Q: What does derived from HSE06, and from the study of self-trapping (r²SCAN, with the carrier's self-interaction removed) give for Li2O2 (P-62m)?
A: The theoretical band gap minus the self-trapped hole level depth is 1.59 eV.

Q: What does r2SCAN meta-GGA give for a neutral vacant O site (VO) in Ba₂ZnNiO₅ (Amm2)?
A: The change in total supercell magnetisation on introducing a vacancy is 0.00 μB.

Q: What does HSE06 hybrid DFT give for Ba4WO7 (C2/c)?
A: The theoretical energy band gap is 3.91 eV.

Task: estimate the r²SCAN+rVV10 result for Sr2NCl (R-3m).
Answer: net spin moment 0.00 μB/atom